Computed values

formula	space group	system	theory	remark	V/N [Å^3/atom]
rhombohedral RbK₂ScCl₆	R-3, no. 148	uniaxial strain ∥ [11-20]: +1.5%	r2SCAN	-	32.2
tetragonal MgScCuPt	P4mm, no. 99	-	PBEsol	-	16.3
Na2TiCrS4	P2/m	-	mBEEF	doubtful: the cell isn't fully relaxed	18.3
triclinic PbBiVO₅	P-1, no. 2	10 GPa	CHGNet 0.3.0 (machine-learned potential)	-	13.6
Mg3In	P63/mmc	-	HISS	-	22.4
ScCu2	P6/mmm	-	PBEsol	-	15.0
ZnCdSe2	Cm	at 1 GPa	LDA+U	-	23.7
rhombohedral In₅N₃P₂	R3m, no. 160	-	PBEsol	-	19.0
hexagonal YNiSi	P6₃/mmc, no. 194	-	PBEsol	-	17.6
monoclinic Ca₂ZrTiO₆	C2/m, no. 12	-	rigid-ion Morse (force field)	-	12.2
hexagonal YTeH	P-6m2, no. 187	-	r2SCAN	-	19.6
trigonal HgZn₃SeTe₃	P3m1, no. 156	-	HSE06	-	29.0
cubic ScIrCu₆	Fm-3m, no. 225	-	PBEsol	-	12.7
B2 IrAl	Pm-3m	+2.25% biaxial strain in the (110) plane	M06-SX	-	13.6
Ba2ZrSnN4	I-4	-	r2SCAN	-	19.2
RhCu	Pm-3m	-	rVV10	-	13.5